DFT results

At the HISS level, WC-type molybdenum monocarbide shows a density of states within about 0.2 eV of the Fermi energy of 0.138 states/eV per atom. According to mBEEF, NbRuSi (P-62m) (on the lattice of HfRuSi) has a density of states within about 0.2 eV of the Fermi energy of 0.876 states/eV per atom.